Within LDA, ordered In0.375Ga0.625Se0.75S0.25 (P3m1, no. 156) ((0001) plane strained biaxially by -1%) is found to have a calculated electronic band gap of 0.74 eV.